DFT results

With DFT (PBEsol), we obtain for Fe5CoAu2N2 in I4/mmm an electronic DOS in a window of about ±0.4 eV centered on the Fermi energy of 0.948 states/eV per atom, a spin polarization near EF of -54.20 %, a largest local spin magnetic moment μ_spin of 2.404 μB, a MAE per atom (> 0 for easy axis) of 0.140 meV/atom, a MAE per unit volume (positive for easy-axis anisotropy) of 2.018 MJ/m³ and an orbital moment m_orb of the most strongly magnetic element of 0.052 μB.
Calculations on the (110) face of Ca₄PdAg in #124 (10.4 Å thick layer) with mBEEF yield an electronic DOS in a window of about ±0.2 eV centered on the Fermi energy of 0.627 states/eV per atom.
With PBEsol+D3, we obtain for a silver-on-aluminum substitution (AgAl) (6-fold site) in brownmillerite Ca₂Al₂O₅ (Ag doping level: 25%) a calculated width of the largest electronic gap close to EF of 2.279 eV and a calculated gap between the highest occupied and lowest unoccupied levels of 0.741 eV.
Calculations on a neutral Ga-on-In antisite in InGa4Al3N8 in Pm (64-atom cell, from the pure elements) with vdW-DF2 (remark: doubtful: it includes the strain energy of another functional's geometry) yield a formation energy E_f of -2.49 eV.
Calculations on a neutral sulfur monovacancy (VS) (site 3 of 5) in Hf₂Zr₂NbS₁₀ in #164 (simulation box of 45 atoms) with HSE06+D3(BJ) yield an electronic DOS in a window of about ±0.4 eV centered on the Fermi energy of 0.309 states/eV per atom.
With rMS-RPBEl, we obtain for RuCo₂Cu in #119 an electronic DOS in a window of about ±0.2 eV centered on the Fermi energy of 0.649 states/eV per atom, a Fermi-surface average of vF of 3.350 10⁵ m/s, a spin polarization near EF of -13.46 % and a largest local spin magnetic moment μ_spin of 1.979 μB.
Calculations on a gallium-on-germanium substitution (GaGe) in CaB₂GeO₆ in #148 (1-in-4 replacement) with DFT (PBEsol) yield a substitutional energy of 1.78 eV.
With PBEsol+SOC, we obtain for the (100) surface of Pr2Pt2In in P4/mbm (3.9 Å film) a surface energy γ of 1.29 J m-2.
Calculations on the (110) surface of Zr2TaFe in P4mm (8.8 Å film) with hybrid DFT (HSE06) yield a total magnetic moment per atom of 0.21 μ_B/atom.
Calculations on the (110) face of LiI in #225 (8.4 Å thick layer) with sX-LDA yield a calculated band-gap energy of 4.24 eV. As measured, bulk LiI (Fm-3m) has a band gap of 6.0 eV.
With DFT (r2SCAN), we obtain for V₂CuGa in #11 a bulk modulus B of 160 GPa.
Calculations on the (100) surface of RbCrCl3 in C2/c (12.0 Å film) with HSEsol (remark: not the ground state) yield an electron affinity of 2.08 eV.
Calculations on a (112̄0) surface slab of IrCu₃Al₆ (≈8-Å-thick layer) with WC yield a work function φ of 4.67 eV.
Calculations on a neutral S-on-Ga antisite (site 7 of 8) in Ga8TeSe5S2 in P3m1 (48-atom cell, from the pure elements) with BEEF-vdW (remark: doubtful: it includes the strain energy of another functional's geometry) yield a formation energy E_f of 2.48 eV.
Calculations on the (010) face of Fe₃Si₄ in #12 (7.2 Å thick layer) with r²SCAN+rVV10 yield an electronic DOS in a window of about ±0.2 eV centered on the Fermi energy of 0.585 states/eV per atom, a spin polarization near EF of -25.14 % and a largest local spin magnetic moment μ_spin of 2.537 μB.
With hybrid DFT (HSE06), we obtain for the (010) face of ordered Mg₀.₅Zn₀.₅Te in #33 (17.7 Å thick layer) a nearest-neighbor distance averaged over all atoms of 2.670 angstrom, a height difference between the highest and lowest nuclei in the film of 16.10 angstrom and a smallest interatomic separation of 2.571 angstrom.